[r2SCAN] ZrRh6Al5 (space group Cmmm): Zr 4d electron count per atom (filled states) = 2.9, zirconium 4d band centre (filled states only, Fermi level at zero) = -3.89 eV, Rh 4d electron count per atom (filled states) = 8.5, rhodium 4d band centre (filled states only, Fermi level at zero) = -3.45 eV, Al 3p electron count per atom (filled states) = 2.1, aluminum 3p band centre (filled states only, Fermi level at zero) = -4.49 eV
[r2SCAN] La2RhZn3 (space group Pmm2): Re ε_r at 633 nm wavelength = -8.6, ε_2 at 633 nm = 14
[r2SCAN+rVV10] Au2Cl13 (space group P-1): magnetic moment per atom = 0.07 μB per atom
[r2SCAN shifted to the HSE06 gap] Na2LiMnH6 (space group Fm-3m): E_onset (direct absorption, α = 10/μm) = 5.84 eV, α at 589 nm (direct transitions only) = 0.00 per μm, theoretical maximum power conversion efficiency of a 0.5 μm thick solar cell from direct absorption = 0.7 %
[r2SCAN] Y2MgZr3N6 (space group C2/m): wavelength of the dip in R(λ) = 580 nm, reflectance at the dip = 3 %
[r2SCAN+rVV10] TlAgZrTeSeS (space group P2_1/m): calculated band-gap energy = 0.00 eV
[r2SCAN] YAl2 (space group P63/mmc): Y 4d electron count per atom (filled states) = 2.2, yttrium 4d band centre (filled states only, Fermi level at zero) = -1.87 eV, Al 3p electron count per atom (filled states) = 2.2, aluminum 3p band centre (filled states only, Fermi level at zero) = -3.11 eV
[r2SCAN] ScHfNi4 (space group F-43m): Sc 3d electron count per atom (filled states) = 2.0, scandium 3d band centre (filled states only, Fermi level at zero) = -2.45 eV, Hf 5d electron count per atom (filled states) = 3.2, hafnium 5d band centre (filled states only, Fermi level at zero) = -2.73 eV, Ni 3d electron count per atom (filled states) = 8.8, nickel 3d band centre (filled states only, Fermi level at zero) = -2.22 eV
[r2SCAN] aluminogermanate sodalite Na4Al3Ge3O12Cl: DOS effective mass m_d* of the conduction band = 0.48 m0, conduction-band effective DOS at 300 K = 8.4e+18 cm⁻³, energy separation between the two lowest conduction bands = 1.73 eV, hole eff. mass = 30 m0, density-of-states mass m_d* for holes = 26 m0, N_v at 300 K = 3.3e+21 cm⁻³
[r2SCAN] Ni5PtAl2 (space group Pbam): magnetic moment per atom = 0.22 μB per atom
[r2SCAN] KAc(CN2)2 (space group I422): K 3p electron count per atom (filled states) = 5.9, barycentre of the filled part of the K 3p band referenced to the valence band edge E_v = -12.13 eV, Ac 6d electron count per atom (filled states) = 1.1, barycentre of the filled part of the Ac 6d band referenced to the valence band edge E_v = -3.18 eV, Ac 5f electron count per atom (filled states) = 0.4, barycentre of the filled part of the Ac 5f band referenced to the valence band edge E_v = -2.75 eV
[r2SCAN+U+rVV10] K2BaMnBr6 (space group P2_1/c): saturation magnetization = 0.17 T
[r2SCAN] CaMgF4 (space group C2/c): hydrostatic pressure coefficient of the energy gap = 61.1 meV/GPa, calculated slope of E_g versus the natural logarithm of volume = -5.16 eV, calculated change in the smallest direct energy gap per unit volumetric strain = -5.25 eV, B = 84.4 GPa
[r2SCAN+rVV10] Gd3Au3Sb4 (space group I-43d): average QTAIM atomic volume of Gd = 18.1 Å3, average QTAIM atomic volume of Au = 24.6 Å3, average QTAIM atomic volume of Sb = 28.7 Å3
[r2SCAN] Ba3NiSn4 (space group Pmmn), 119Sn Mössbauer spectroscopy: mean isomer shift δ with respect to CaSnO3 or SnO2 = 2.14 mm/s
[r2SCAN] Y2SiO4(CO3) (space group P-1): electron effective mass = 4.00 m0